First-principles data

With r²SCAN+rVV10, we obtain for sodium astatide [Fm3̄m] an energy above the convex hull of 0.0 meV/atom, a density ρ of 5.42 g/cm^3 and a SOC-corrected formation energy of -1.146 eV per atom. Calculations on Ba₅CrN₅ [C2/m] with r²SCAN+rVV10 yield an energy spacing of the two uppermost valence bands of 0.82 eV.